CdZrO$_3$ (Pnma) by r2SCAN+D3(BJ)-ATM (remark: doubtful) → hole mass (harmonic mean over directions) 4.505 m_e
K$_2$LiScI$_2$Br$_4$ (I4/m) by DFT-PBEsol → hole mass (harmonic mean over directions) 1.701 m_e, shear modulus (Hill average) 10.52 GPa, Young's modulus (Hill average) 26.82 GPa, elastic constant C11 36.83 GPa, elastic constant C12 10.55 GPa, elastic constant C13 12.11 GPa
In$_2$TeSe (Ima2) by hybrid DFT (HSE06) → hole mass (harmonic mean over directions) 0.306 m_e
RbScTe$_2$ (P$\bar{3}$m1) by DFT-PBEsol → hole mass (harmonic mean over directions) 0.262 m_e, shear modulus (Hill average) 18.76 GPa, Young's modulus (Hill average) 47.22 GPa, elastic constant C11 55.54 GPa, elastic constant C12 20.21 GPa
Cu$_2$GaBSe$_4$ (I$\bar{4}$) by DFT (r2SCAN) → hole mass (harmonic mean over directions) 0.423 m_e
Sc$_2$B$_2$O$_4$SeS (Cm) by DFT-PBEsol (remark: doubtful) → hole mass (harmonic mean over directions) 0.759 m_e
SnSi$_4$O$_9$ (C2) by mTASK → hole mass (harmonic mean over directions) 3.274 m_e
CsIrO2 (R-3m) by DFT-PBEsol (remark: doubtful) → hole mass (harmonic mean over directions) 1.258 m_e
Ba$_3$Al$_3$Ge$_2$SbO$_{14}$ (P321) by r2SCAN-L (remark: doubtful) → hole mass (harmonic mean over directions) 4.284 m_e
CdAlInO$_4$ (Imma) by DFT (r2SCAN) (remark: doubtful) → hole mass (harmonic mean over directions) 1.442 m_e
GaAlPSb (P3m1) by DFT (LDA) (remark: doubtful: the gap is so narrow that the bands may be inverted) → hole mass (harmonic mean over directions) 0.153 m_e
Bi$_2$CrAlO$_6$ (R3) by TM → hole mass (harmonic mean over directions) 2.080 m_e, largest spin moment on one atom 2.736 μB
BaSnS$_3$ (R$\bar{3}$c) by vdW-DF-C09 (remark: doubtful: the gap is so narrow that the bands may be inverted) → hole mass (harmonic mean over directions) 0.435 m_e
ZnCdAl2As2O2 (P21) by optPBE-vdW → hole mass (harmonic mean over directions) 0.616 m_e, energy of mixing from ZnAlAsO and CdAlAsO in the Pca21 structure -2.197 meV/atom
InScB$_2$As$_4$ (I$\bar{4}$2m) by DFT (r2SCAN) (remark: doubtful: the gap is so narrow that the bands may be inverted) → hole mass (harmonic mean over directions) 0.661 m_e
Ge$_2$NiCl$_6$ (P$\bar{3}$) by r2SCAN+rVV10 → hole mass (harmonic mean over directions) 2.944 m_e, shear modulus (Hill average) 9.50 GPa, Young's modulus (Hill average) 24.33 GPa, largest spin moment on one atom 1.581 μB, Poisson's ratio (Hill average) 0.281
Sc$_3$GaSe$_4$Te$_2$ (C2) by DFT (r2SCAN) → hole mass (harmonic mean over directions) 0.212 m_e
CdMg3SeTe3 (Amm2) by DFT (r2SCAN) → hole mass (harmonic mean over directions) 0.426 m_e
InGaAl4P2Sb4 (Cm, monoclinic) by DFT (LDA) → hole mass (harmonic mean over directions) 0.143 m_e
Sc$_3$InGaN$_5$ (Imm2) by DFT (r2SCAN) (remark: doubtful) → hole mass (harmonic mean over directions) 0.468 m_e
BaSr$_3$CaO$_5$ (Cm) by r2SCAN+D3(BJ) (remark: doubtful) → hole mass (harmonic mean over directions) 1.812 m_e
HgZn$_4$S$_5$ (I$\bar{4}$) by HLE17 → hole mass (harmonic mean over directions) 0.475 m_e
YNbS$_4$ (P2/c) by OFR2 → hole mass (harmonic mean over directions) 0.463 m_e
TiSn$_2$S$_4$Se$_2$ (P$\bar{3}$m1) by r2SCAN+rVV10 → hole mass (harmonic mean over directions) 0.464 m_e, shear modulus (Hill average) 22.89 GPa, Young's modulus (Hill average) 56.69 GPa, elastic constant C11 133.0 GPa, elastic constant C12 33.05 GPa
BaCdLa$_2$O$_5$ (Immm) by vdW-DF-cx → hole mass (harmonic mean over directions) 1.051 m_e
NbVO$_5$ (Ama2) by DFT (LDA) (remark: doubtful) → hole mass (harmonic mean over directions) 3.163 m_e
ScInAl$_2$N$_4$ (C2/m) by TASK (remark: doubtful) → hole mass (harmonic mean over directions) 0.588 m_e
Na4BaP2 (R-3m) by MVS → hole mass (harmonic mean over directions) 0.849 m_e
In$_3$AlAs$_2$SbP (Cm) by PBEsol+D3(BJ) (remark: doubtful: the gap is so narrow that the bands may be inverted) → hole mass (harmonic mean over directions) 0.097 m_e
Li$_2$ReCl$_6$ (R$\bar{3}$) by r2SCAN+rVV10 (remark: doubtful) → hole mass (harmonic mean over directions) 2.229 m_e
BeZnSi2Sb2P2 (C2) by WC → hole mass (harmonic mean over directions) 0.189 m_e
ScAl$_2$N$_3$ (Imm2) by DFT-PBEsol → hole mass (harmonic mean over directions) 2.161 m_e, shear modulus (Hill average) 72.70 GPa, Young's modulus (Hill average) 192.1 GPa, Poisson's ratio (Hill average) 0.321, longitudinal speed of sound in a polycrystal 9.081 km/s